DFT results

formula	case	functional	remark	VBM shift upon doping, with host-core alignment [eV]	Bloch character retained by the valence band edge [%]	proportion of the VBM wavefunction residing on Pb [%]	CBM energy of the doped crystal relative to the pristine CBM, after alignment at the host cores [eV]	retained spectral weight at the conduction band minimum (CBM) [%]	fraction of the conduction band edge state on lead [%]
heavily lead-doped SiGe (F-43m, 1.5×10²¹ dopant atoms/cm³ on 6.25% of the silicon sites)	ordered alloy, periodic array of neutral dopants, at the undoped r2SCAN lattice, no spin-orbit coupling	TASK on r²SCAN geometries	not checked against measurements	0.112	93	6.6	-0.005	96	4.6